DFT results

Compound	System	Method	Remark	Bond length averaged over the stretching bonds [Å]
(101) surface of α-cristobalite SiO₂ with 4.9 Q³ silanols/nm²	band of the Si-O stretch of OH bonded to Si (mixed with the motion of the slab's own bonds; the higher in wavenumber of 2 such; 2 modes per cell) at the reacting site after the step O-Ru(C5H5)* + HCOOH → O-Ru(O2CH)* + CpH (earlier: RuCp2 binds at O-H and loses Cp as CpH), 1.6 nm² cell	rev-vdW-DF2	the product may have lower forms	1.629